{"formula": "the reaction 2 Rh(acac)3(g) + 9 Al(CH3)3(g) → Rh2Al9(s) + 6 CH3CHCH2(g) + 6 C2H4(g) + 15/2 C2H2(g) + 12 CO(g) + 24 H2(g)", "case": "acac: acetylacetonate", "xc": "ωB97M(2) with measured sublimation enthalpies and rev-vdW-DF2's formation energy of the solid", "remark": "the same calculation in ωB97M-V missed its lab check", "reaction enthalpy at 298 K [eV]": 33.04}
{"formula": "reaction Rh(hfac)(CO)2(g) + 7/4 O2(g) → Rh(s) + 5/2 CF2O(g) + 1/2 CO2(g) + 4 CO(g) + HF(g)", "case": "hfac: hexafluoroacetylacetonate", "xc": "CCSD(T) with measured sublimation enthalpies", "reaction enthalpy at 298 K [eV]": -5.91}